DFT results

* amorphous SiO2 with 4.1 OH per nm², carrying the product of O-H* + Ru(dmpd)2 → O-Ru(dmpd)* + Hdmpd, reaction Ru(dmpd)* + H2 → RuH(dmpd)* + H* (with that H on an atom that held the fragment), surface cell area 1.45 nm², p = 10 Pa: transition-state theory on optB88-vdW//r²SCAN+rVV10 (remark: not checked against measurements; one patch of a glass that a learned potential made; the precursor's own reaction is doubtful; the product can fall back, so it assumes a further step that takes 1 s; the slab has a lower form) log10 of the net rate per site in s⁻¹, ignoring competing reactions (150 °C) -14.2, log10 of the net rate per site in s⁻¹, ignoring competing reactions (250 °C) -13.5, log10 of the net rate per site in s⁻¹, ignoring competing reactions (350 °C) -13.0, log10 of the net rate per site in s⁻¹, ignoring competing reactions (450 °C) -12.7